Simulation summary

| compound | symmetry | method | Young's modulus E [GPa] |
|---|---|---|---|
| tetragonal Fe2LaO5Ra | P4/mmm | DFT (r2SCAN) | 188 |
| tetragonal Cd3F7Sb3Sr5 | P4/nmm | r2SCAN+rVV10 | 76 |